Within r²SCAN, Pd$_2$Pb (Pnma) is found to have a compression modulus of 117 GPa.
BaAl2Se4 (Cccm) was studied in HSE06, where its calculated band-gap energy equals 4.04 eV.